DFT results

Task: estimate the DFT-PBEsol result for Mn migration by the interstitial mechanism in wurtzite GaN [P63mc] (path: the lowest for long-range travel within one plane, charge +2) (remark: not checked against measurements).
Answer: migration barrier 1.38 eV

Q: What does LAK on r2SCAN geometries give for an O atom (bonded to 3 Ga at 1.85 to 2.05 Å) in In-Ga-Zn oxide (amorphous, 1:3:2 metal atomic ratio) (defect-free quenched configuration #2) (remark: such values missed their lab check; a learned potential made the glass)?
A: The quadrupole coupling C_Q of ¹⁷O is 3.47 MHz.

Task: estimate the optB88-vdW//r2SCAN+rVV10 result for the reaction H2 → H* + H* on Cu (111), bare (0.88 nm² of surface per supercell) (remark: r2SCAN+rVV10 missed its lab check on barriers).
Answer: activation barrier (from the adsorbed state) 0.68 eV and transition-state energy (relative to the separated reactants) 0.62 eV

Q: What does PBE0-D3(BJ)/SMD//B3LYP-D4 give for aqueous-phase scission of the zirconium–oxygen bond in Zr(OH)3-OZr(OH)3 (a molecular model for ZrO2) by the F⁻ ion (3 additional explicit waters, etchant concentration 1 mol/L, via initial coordination of the entering group to the metal) (remark: this method missed its lab check; the change with temperature is unreliable; the metal has fewer neighbors than in many solids, so may react far more easily than its film; the metal may hold too few waters; ωB97M-V's barriers on metals are below measured ones; forms with a further bridge, which can be much lower, were left out)?
A: The log10 of the Eyring rate per bond in s⁻¹ (80 °C, 1 mol/L of etchant) is 5.7.

Task: estimate the RPBE//r2SCAN+rVV10 result for the reaction SiH2Cl* → SiH2* + Cl* (decomposition of an adsorbed fragment; the group's Cl moves to a surface Ge atom that is bonded to its site, and its Si atom bonds to a surface Ge atom that is bonded to its site) at neighbouring atoms of two dimers in one row (Ge-SiH2Cl and Ge-Cl) on otherwise uncovered germanium (001) surface with 2×1 periodicity (slab model with a 2.56 nm² lateral cell) (remark: not checked against measurements).
Answer: reaction energy 0.43 eV and reaction energy (to the product, at the best site found) 0.12 eV

Task: estimate the ωB97M-V//ωB97X-D3(BJ) result for MnOBr⁺(g) dissociating from its rearranged geometry to MnO(g) and Br⁺(g) (remark: not checked against measurements).
Answer: dissociation energy at 0 K 5.43 eV

Q: What does HSE06 on r2SCAN geometries give for a Zn atom (neighbours O at 1.95, 1.95, 1.98 and 2.00 Å; nearest metal Zn at 2.93 Å; 4.25 Å from the defect) at an O vacancy (charge +1; the missing O was bonded to 2 Ga and 2 Zn; nearest metals Ga at 1.6 Å, Zn at 1.9 Å, Zn at 2.4 Å, Ga at 2.4 Å and Zn at 3.5 Å) in am-InGaZnO4 (remark: a learned potential made the glass; this form is never the stable one in HSE06)?
A: The net s spin on the atom (in its PAW sphere) is 0.002 electrons, the net p spin on the atom (in its PAW sphere) is 0.004 electrons and the net d spin on the atom (in its PAW sphere) is 0.002 electrons.

Q: What does r2SCAN+rVV10//rev-vdW-DF2 give for the reaction Mo(CH2CHCH2)Cp(CO)2* → Mo(CH2CCH2)Cp(CO)2* + H* on Mo(321) (remark: the same calculation in rev-vdW-DF2 missed its lab check; the barrier may be too low, as DFT didn't follow the whole path; the barrier may be far too high, as the path may not begin at the reactant's lowest pose)?
A: The activation barrier from the adsorbed reactant is 0.80 eV and the energy of the transition state relative to the gas-phase reactant is -5.55 eV.

Q: What does harmonic transition-state theory on r2SCAN+rVV10//rev-vdW-DF2 give for Mo(HBr)N* → MoN* + HBr* on the Mo/N-terminated β-Mo2N(001) surface (remark: the same calculation in rev-vdW-DF2 missed its lab check on barriers)?
A: The log10 of the forward rate constant in s⁻¹ (200 °C) is 9.7, the log10 of the forward rate constant in s⁻¹ (300 °C) is 10.1, the log10 of the forward rate constant in s⁻¹ (400 °C) is 10.5 and the log10 of the backward rate constant in s⁻¹ (300 °C, per site at unit coverages) is 12.4.

Task: estimate the ωB97X-D3(BJ) result for gaseous Ir(thd)(CO)2⁺ (doublet, cation of: dicarbonyl(2,2,6,6-tetramethyl-3,5-heptanedionato)iridium).
Answer: Ir-O distance (center to ligand) 1.988 Å, Ir-C distance (center to ligand) 1.931 Å, C-Ir-C angle 94 degrees, smallest C-Ir-O angle 88 degrees, largest C-Ir-O angle 178 degrees and O-Ir-O angle 91 degrees

Task: estimate the scalar-relativistic r2SCAN result for the arsenic–silver neutral-atom pair in isolation (lowest-energy electronic state found) (remark: the basis may hold a barely bound electron too tightly).
Answer: energy of the next electron configuration found above the lowest (0.35 Å apart) 0.85 eV

Q: What does DFT-r2SCAN give for diffusion of interstitial O in zinc-blende ZnS [F-43m, No. 216] (path: the lowest for long-range travel, charge -2) (remark: not checked against measurements)?
A: The migration barrier at a hydrostatic volume change of -1.5% is 1.672 eV, the migration barrier at a hydrostatic volume change of +1.5% is 1.802 eV, the migration barrier at -2% biaxial strain in the (001) plane in the most favourable orientation is 1.628 eV, the migration barrier at -1% strain under uniaxial stress along [110] in the most favourable orientation is 1.665 eV and the migration barrier at +1% strain under uniaxial stress along [110] in the most favourable orientation is 1.711 eV.